First-principles data

Q: What does RPBE//r2SCAN+rVV10 give for the reaction ZrCp(NMe2)3 → Zr(C5H5)(NMe2)2* + NMe2* (dissociative adsorption) on bare siloxane-terminated α-quartz SiO2(0001) (cell area 1.44 nm²) (remark: not checked against measurements; another bond may react more easily; may be largely strain)?
A: The reaction energy relative to the separated reactants is 4.24 eV.

Q: What does RPBE//r2SCAN+rVV10 give for the reaction O-H* + SiH2Cl2 → O-SiH2Cl* + HCl (first ligand exchange) on hydroxylated anatase TiO2(001), with 4.7 terminal OH per nm² (1.28 nm² cell) (remark: not checked against measurements)?
A: The energy of reaction from isolated reactants to isolated products, at the best site identified is 0.05 eV.